Calculated properties

BEEF-vdW predicts that Mo2V2S5Te3 (space group Cm) has a N(E) within ~0.4 eV of EF of 0.541 states/eV per atom.
r2SCAN gives CdInSbSe (space group R3m) a theoretical energy of the lowest unoccupied state relative to the highest occupied state of 0.118 eV.
BEEF-vdW gives Sr4Ni8GaSiGe2 (space group Pm) (remark: doubtful: it includes the strain energy of another functional's geometry) a Sr2Ni4GaGe–Sr2Ni4SiGe mixing energy (P21/m endmembers as reference) of -0.289 meV/atom.
HISS gives a (100) film of RhCo2Pt (about 7 Å thick, with Ni for the outermost Co) a magnetic moment of 1.16 μB per atom.
HISS predicts that a (100) slab of ZrNbNO3 (space group P21) (film 14.9 angstroms in thickness) (remark: doubtful: it includes the strain energy of another functional's geometry) has an E_surf of 1.43 J m⁻².
r2SCAN predicts that a (100) slab of BaI4 (space group P-1) (film 11.5 angstroms in thickness) has an electron affinity χ of 4.51 eV.
GFN1-xTB (tight binding) gives Ga6Al2As7Sb (space group Cm) a volume of 24.0 Å3/atom.
PBEsol predicts that La substituting for Ca in CaSi2 (space group I41/amd) (1 in 10) has a substitution energy of -0.93 eV.
PET-OMat-S (machine-learned potential) predicts that NaAgIn2Te4 (space group I-42m) has a volume of 37.1 Å3/atom.
r2SCAN+D3(BJ)-ATM predicts that As substituting for S in AgCu2GaS4 (space group I-42m) (1 in 16) (remark: doubtful: it includes the strain energy of another functional's geometry) has a substitution energy of 1.30 eV.
HSE06 gives a neutral vacancy on the Se sublattice (site 4 of 7) in Mg2Cd4ZnSe7 (space group R3m) (42-atom host supercell, chemical potentials taken from the elemental phases) (remark: doubtful: it includes the strain energy of another functional's geometry) a defect formation energy of 3.13 eV.
HSE06 predicts that β1-Cu3Al (space group Fm-3m) has a N(E) within ~0.4 eV of EF of 0.220 states/eV per atom.